Computed values

| Compound | Symmetry | Functional | D(E) averaged from about 0.4 eV below to about 0.4 eV above E_F [states/eV per atom] |
|---|---|---|---|
| η-AuSn4 | Ccce | mBEEF | 0.413 |